Calculations on K<sub>2</sub>ScTlBr<sub>6</sub> (space group R3) with PBEsol yield a formation energy of -1.69 eV/atom.

With PET-OMat-S (machine-learned potential), we obtain for Zr4NiPd3Sn4 (space group Fmm2) (remark: doubtful: it includes the strain energy of another functional's geometry) a formation energy of -0.39 eV/atom.

Calculations on Ag<sub>2</sub>InGaS<sub>4</sub> (space group P-3m1) with SevenNet-0 (machine-learned potential) yield a formation energy of -0.37 eV/atom.

With PET-OMat-S (machine-learned potential), we obtain for CuCr2S4 (space group Fd-3m) (started as I41/amd) a formation energy of -0.64 eV/atom.

With GAM, we obtain for Ba5Se2S2Te (space group Immm) a formation energy of -1.72 eV/atom.

With PET-OMat-S (machine-learned potential), we obtain for Ba<sub>2</sub>SrIrSe<sub>6</sub> (space group Fm-3m) a formation energy of -1.01 eV/atom.

Calculations on Li<sub>4</sub>AlGa<sub>3</sub>O<sub>8</sub> (space group P1) with r²SCAN yield a formation energy of -2.44 eV/atom.

Calculations on Bi<sub>2</sub>Ga<sub>2</sub>S<sub>3</sub>Te<sub>3</sub> (space group R3m) with r2SCAN+rVV10 yield a formation energy of -0.33 eV/atom.

Calculations on Cu<sub>7</sub>Co (space group I4/mmm) with BEEF-vdW (remark: doubtful: it includes the strain energy of another functional's geometry) yield a formation energy of 0.11 eV/atom.

Calculations on Mo<sub>3</sub>Pd (space group Pm-3n) with TM yield a formation energy of 0.09 eV/atom.

With SOGGA, we obtain for CeMn3B2 (space group P6/mmm) a formation energy of -0.35 eV/atom.

Calculations on Pd<sub>4</sub>Te<sub>3</sub>SeCl<sub>8</sub> (space group Cm) with r2SCAN+D3(BJ) yield a formation energy of -0.61 eV/atom.

Calculations on vanadium digermanide (space group I4/mmm) with WC yield a formation energy of -0.21 eV/atom.

With PBEsol, we obtain for CdInPS (space group R3m) a formation energy of -0.40 eV/atom.

With r²SCAN, we obtain for Cd<sub>2</sub>HgS<sub>3</sub> (space group Imm2) a formation energy of -0.59 eV/atom.

Calculations on Sr2Mg2ZnGa3Si4 (space group Cm) with PBEsol yield a formation energy of -0.27 eV/atom.